Computed values

Cd4Hg3SeTe6 (P1) was studied in PBEsol, where its calculated HOMO-LUMO gap equals 0.000 eV.
Within PBEsol, the (100) surface of PuIr2Si2 (P4/nmm) (6.1 Å film) (remark: not the ground state) is found to have a specific surface energy of 1.92 J/m2.